DFT results

## CaNbP [P4/nmm]
DFT (PBEsol) results
N(E) within ~0.2 eV of E_F: 0.783 states/eV per atom
elastic stiffness coefficient c11: 113.6 GPa
elastic stiffness coefficient c12: 115.3 GPa
elastic stiffness coefficient c13: 47.34 GPa
elastic stiffness coefficient c33: 83.96 GPa
elastic stiffness coefficient c44: 55.79 GPa

## Ti4SiC2Sb [P-6m2]
rSCAN results
N(E) within ~0.2 eV of E_F: 0.495 states/eV per atom

## TaRuFe4 [F-43m]
TM results
N(E) within ~0.2 eV of E_F: 1.076 states/eV per atom
spin polarization near E_F: -23.19 %
maximum site-projected spin moment: 1.748 μB

## LaIr [R-3m]
SCAN results
remark: doubtful: the average over energy may be far from the value at the Fermi level itself, and can even change the other way
N(E) within ~0.2 eV of E_F: 0.729 states/eV per atom

## ZrNbN2 [Pmmn]
HISS+SOC results
N(E) within ~0.2 eV of E_F: 0.333 states/eV per atom

## Ir3Cu [P4/mmm]
DFT (r2SCAN) results
N(E) within ~0.2 eV of E_F: 0.696 states/eV per atom
Fermi-surface average of v_F: 5.395 10⁵ m/s
directionally averaged bare plasma frequency: 7.018 eV
basal-plane Drude plasma energy ħω_p: 7.290 eV
intraband plasma energy for polarisation parallel to the c axis: 6.439 eV
direction-averaged resistivity scaling figure of merit (ρ_0λ): 6.542 10⁻¹⁶ Ω m²

## Cu5Al [F-43m], at the lattice parameters of Cu5Sn
hybrid DFT (HSE06) results
N(E) within ~0.2 eV of E_F: 0.358 states/eV per atom

## Ti3TaAl2N2 [P3m1]
OFR2 results
N(E) within ~0.2 eV of E_F: 0.432 states/eV per atom

## ZrW2S6 [C2/m]
optB88-vdW results
N(E) within ~0.2 eV of E_F: 0.297 states/eV per atom

## LuIr4Au [F-43m]
optB86b-vdW+SOC results
N(E) within ~0.2 eV of E_F: 1.065 states/eV per atom

## Sc2GaP [Cmcm]
DFT (PBEsol) results
N(E) within ~0.2 eV of E_F: 0.463 states/eV per atom

## PtZnIn2 [P63/mmc]
r²SCAN+SOC results
N(E) within ~0.2 eV of E_F: 0.442 states/eV per atom

## PdNiCuGa [I-4m2]
DFT (r2SCAN) results
N(E) within ~0.2 eV of E_F: 0.278 states/eV per atom
Fermi-surface average of v_F: 8.484 10⁵ m/s
directionally averaged bare plasma frequency: 6.657 eV
basal-plane Drude plasma energy ħω_p: 5.677 eV
intraband plasma energy for polarisation parallel to the c axis: 8.276 eV
direction-averaged resistivity scaling figure of merit (ρ_0λ): 9.875 10⁻¹⁶ Ω m²

## Ir2CuPtAl4 [C222]
DFT (LDA) results
N(E) within ~0.2 eV of E_F: 0.305 states/eV per atom

## Ba2AgCuP2 [P-6m2]
DFT (r2SCAN) results
N(E) within ~0.2 eV of E_F: 0.049 states/eV per atom

## LaPtP [P63/mmc], on the lattice of LaPtAs
LDA+SOC results
N(E) within ~0.2 eV of E_F: 0.320 states/eV per atom

## TiNbIn2 [P4/mmm]
AM05 results
N(E) within ~0.2 eV of E_F: 0.562 states/eV per atom
Fermi-surface average of v_F: 4.330 10⁵ m/s

## YAu2Si2 [I4/mmm]
hybrid DFT (HSE06) results
N(E) within ~0.2 eV of E_F: 0.193 states/eV per atom

## TiMoSe3Te [P3m1]
DFT (LDA) results
N(E) within ~0.2 eV of E_F: 0.392 states/eV per atom

## FeCu4S4 [I-42m], P = 3 GPa
DFT (PBEsol) results
N(E) within ~0.2 eV of E_F: 0.344 states/eV per atom
spin polarization near E_F: 79.69 %
maximum site-projected spin moment: 2.854 μB

## TiNb2Mn3 [P4/mmm], -1% uniaxial strain along [100]
DFT (r2SCAN) results
N(E) within ~0.2 eV of E_F: 0.529 states/eV per atom
spin polarization near E_F: -46.72 %
maximum site-projected spin moment: 0.479 μB
E_strained − E_unstrained: 1.601 meV per atom
uniaxial stress (tension positive): -3.626 GPa

## HgGa4P4Te [R3m], (0001) biaxial strain, ε = -3.6%
r²SCAN+rVV10 results
N(E) within ~0.2 eV of E_F: 0.141 states/eV per atom
E_strained − E_unstrained: 29.84 meV per atom
average in-plane stress (tensile positive): -5.946 GPa

## MgYPdRh [F-43m], at the lattice parameters of MgYPdAg
hybrid DFT (HSE06) results
N(E) within ~0.2 eV of E_F: 0.428 states/eV per atom
Fermi-surface average of v_F: 5.452 10⁵ m/s

## MnRuP4 [P2/m]
DFT (r2SCAN) results
N(E) within ~0.2 eV of E_F: 0.239 states/eV per atom
spin polarization near E_F: -40.24 %
maximum site-projected spin moment: 2.275 μB